[r²SCAN] Mg7In (space group C2/m), neutral In-on-Mg antisite (next to 12 Mg), 32-atom cell, In-rich: formation energy E_f = -0.4 eV
[r²SCAN] rhombohedral AgRhF6 (space group R-3, no. 148), copper replacing silver (Cu_Ag), 1 in 4: substitution energy = -1.3 eV
[GGA-PBEsol] L12 Ir3Ti (space group Pm-3m, no. 221), silver replacing titanium (Ag_Ti), 1 in 8: electronic density of states near the Fermi level (within about 0.4 eV) = 0.819 states/eV per atom
[N12-SX] rhombohedral Fe3S8 (space group R-3, no. 148), neutral sulfur vacancy defect (v_S) (3-fold site), 33-atom cell (remark: doubtful): total spin moment ms of the cell = 4 μB, largest atomic spin magnetic moment = 0.802 μB